DFT results

crystal; case; theory; remark; result
isolated neutral B–Sb diatomic system; lowest electronic state found, relative to the separate atoms; scalar-relativistic ωB97M-V; not checked against measurements; "interatomic potential energy U(r) at r = 1.5 Å 3.119 eV; interatomic potential energy U(r) at r = 1.6 Å 0.864 eV; interatomic potential energy U(r) at r = 1.8 Å -1.417 eV; interatomic potential energy U(r) at r = 2 Å -2.189 eV"
Σ3 (111)[1-10] symmetric tilt grain boundary in fcc Cu; pulled along its normal at 0 K with the lateral lattice held, 12-site bicrystal 2.5 Å across at its narrowest with boundaries 12 Å apart, 450 eV cutoff, strain counted from the clean bicrystal's length; r²SCAN; -; "distance between the Cu-Cu neighbours that the load stretches most (at 0% strain) 2.54 Å; largest inscribed sphere radius at 0% strain, with atoms treated as points 1.7 Å"
gaseous BF3(py)⁻; doublet, anion of: trifluoro(pyridine)boron; ωB97X-D3(BJ); -; vibrational zero-point energy 2.737 eV
the aqueous cleavage of the Si-N bond of Si(OH)2-NH in the ring Si(OH)2NH(SiH2NH)3 (a cluster model of silicon nitride) by OH⁻; 3 further explicit waters, etchant at 1 mol/L, associative path; ωB97M-V/SMD//B3LYP-D4; this method missed its lab check; "ΔG(separated reactants → reactant complex) at 25 °C -8.1 kJ mol⁻¹; activation free energy ΔG‡ from the isolated reactants to TS1 at 25 °C (H transfer with formation of the Si-O bond) 44.8 kJ mol⁻¹; G_rel of the 1st intermediate (adduct, T = 25 °C, referenced to separated reactants) 3.7 kJ mol⁻¹; G_rel of intermediate 2 (adduct, 25 °C, reference: reactants at infinite separation) 57.3 kJ mol⁻¹; Gibbs free energy of the product complex relative to the separated reactants at 25 °C -29.7 kJ mol⁻¹"
amorphous InGaZnO4 of low density (5.53 g/cm³); "O atom (bonded to 1 In and 2 Ga; 2.69 Å from the defect) at an O vacancy holding two H (charge 0; as two H on metals; the missing O was bonded to 2 In, 1 Ga and 1 Zn; nearest metals Ga at 1.7 Å, Zn at 2.1 Å, In at 2.5 Å, In at 2.8 Å and Ga at 2.9 Å)"; r²SCAN; "not checked against measurements; a learned potential made the glass; with the core hole its sign may differ"; "initial-state O 1s core-level shift (CLS) from the mean O binding energy in the defect-free film 0.62 eV; initial-state ΔBE(O 1s) vs. the same atom without the defect 0.14 eV"
gaseous TaCl5(PMe3)⁺; doublet, cation of: pentachloro(trimethylphosphine)tantalum; ωB97X-D3(BJ); -; "shortest Ta–Cl bond length (central atom to ligand) 2.213 Å; longest center-to-ligand Ta–Cl distance 2.350 Å; Ta–P distance 3.113 Å; smallest ∠(Cl–Ta–Cl) 86 °; θ_max(Cl–Ta–Cl) 156 °; smallest chlorine–tantalum–phosphorus angle 66 °"
amorphous Si3N4 with 4.3 F and 4.3 NH per nm²; "etch step (*N)SiF3 + FNO(g) → *N(NO) + SiF4(g) (FNO breaking the last Si-N back bond; once the site has reacted with 2 HF), at the Si that starts bonded to F at 1.57, F at 1.58, F at 1.58 and N at 1.67 Å, whose 1.67 Å bond breaks, 1.16 nm² cell"; RPBE//r²SCAN+rVV10; "r2SCAN+rVV10 missed its lab check on barriers; a lower path may exist; its edge-sharing tetrahedra may be unusually reactive; one patch of a glass that a learned potential made; one site of one small amorphous model; the surface is metastable, as it has a lower form"; "energy barrier from the adsorbed reactants to the transition state 0.62 eV; transition-state energy minus the sum of the isolated reactant energies 0.72 eV; Ea,rev (from adsorbed products) 1.45 eV; overall activation barrier including desorption (largest uphill energy difference from any state to a later one) 0.72 eV"
Si–C bond cleavage in the SiC or SiCO cluster model Si(CH₂SiH₃)(OH)₂-CH₂SiH₃ by HF in aqueous solution; 3 further explicit waters, etchant at 1 mol/L, dissociative path; LC-ωPBE-D3(BJ)/SMD//B3LYP-D4; "this method missed its lab check; no saddle was found, so a constrained structure stands in for it"; Gibbs free energy at 25 °C of the 3rd activated complex (Si-F bond making plus 3 hydrogen transfers) minus that of the isolated reactants 139.6 kJ mol⁻¹